DFT results

| Compound | System | Functional | Remark | Result |
|---|---|---|---|---|
| amorphous Ga-Zn oxide (Ga:Zn = 5:1) | O atom (neighbours Ga at 1.83 Å (which has 4 O), Ga at 1.89 Å (5 O), Ga at 1.93 Å (3 O); 3.0 Å from the defect) at an O vacancy (charge 0; the missing O was bonded to 3 Ga; nearest metals Ga at 1.5 Å, Ga at 1.6 Å, Ga at 2.3 Å, Ga at 3.4 Å and Ga at 3.4 Å) | r²SCAN ΔSCF | not checked against measurements; a learned potential made the glass | core-electron binding energy shift ΔCEBE of O 1s from the O mean in the defect-free film -0.15 eV |
| InAs(001)-β2(2×4), clean | reaction H2O(g) → OH* + H* (dissociative adsorption; OH goes to the In atom and H to the As atom) at a threefold atom at the trench's edge and the dimer atom that it bears (bare In and bare As), 2.96 nm² cell | rev-vdW-DF2//r²SCAN+rVV10 | not checked against measurements | energy of adsorption before reaction, with negative values for bound states -0.62 eV; energy change on going from the separated reactants to the product 0.00 eV |
| fluorine-terminated rutile SnO2(110) at 9.3 F nm⁻² | reaction Sn* + 4 F* + 3 CH3SH(g) → Sn vacancy + SnF(SCH3)3(g) + 3 HF(g) at a top Sn atom (originally bonded to 5 O and 1 F), 1.29 nm² cell | HSE06-D3(BJ)//r²SCAN+rVV10 | r2SCAN+rVV10 missed its lab check on which materials etch; sensitive to the slab's thickness | overall energy of reaction per atom etched 4.81 eV |
| 4H-polytype SiC(000-1) with a single H on each top C atom, after it has adsorbed 1.0 HF per nm² | reaction HF(g) → HF(surface, split or whole), 0.98 nm² cell | rev-vdW-DF2//r²SCAN+rVV10 | r2SCAN+rVV10 missed its lab check on metals; a rebuilt layer, which a real surface needn't reach; on the hexagonally stacked one of this polytype's two terraces | cumulative average reaction energy up to this coverage, starting from zero -0.82 eV |
| AlN | (Ca_Al + Mg_Al) complex, charge 0, spin 1, about Cs symmetry | PBEsol on HSE06 geometries | the ground state is unsure | total aluminum spin population 0.03 electrons; total calcium spin population 0.09 electrons; total magnesium spin population 0.00 electrons; total nitrogen spin population 1.88 electrons |
| uncovered (0001) face of cobalt | C atom (bonded to H and 2 C, and to 2 Co of the surface; one of 2 alike) of intact adsorbed RuCp2, coverage 1.19 per nm² | RPBE ΔSCF on r²SCAN+rVV10 geometries | its lab check passed, but had no case like this; partly dissociated, with a bond stretched by over 18%; at best metastable, as a reacted form is lower | binding energy of the C 1s photoemission line (zero at the Fermi level, calibrated using one measured line) 284.30 eV |
| β-Si3N4(0001) covered with NH2 (6.0 nm⁻²) and NH (6.0 nm⁻²) | band of the scissor of NH2 bonded to Si (one mode per cell) at the reacting site after the step N-HfCl2(NH2)* + NH3 → N-HfCl(NH2)2* + HCl (earlier: HfCl4 binds at N-H and loses Cl as HCl, then NH3 replaces the grafted group's Cl with NH2, releasing HCl), 1.5 nm² cell | GGA-PBEsol | not checked against measurements; the product may have lower forms | I_IR per cell (E ⊥ surface) 18 km/mol |
| a-InZnO (In:Zn = 1:2) | O atom (neighbours Zn at 1.96 Å (which has 4 O), Zn at 2.05 Å (4 O), In at 2.22 Å (6 O), In at 2.24 Å (5 O)), defect-free, quenched sample 1, 1 eV broadening, energy scale calibrated to ZnO's measured peak | r²SCAN with half a core hole | such values missed their lab check; a learned potential made the glass | leading-edge position of the O K-edge XAS at σ_abs = 0.25 Mb 531.05 eV; intensity-weighted mean energy of the O K-edge absorption (528–548 eV) 538.75 eV; position of the 1st of 2 absorption peaks at the O K edge 532.7 eV; position of the 2nd of 2 oxygen K-edge absorption peaks 537.9 eV |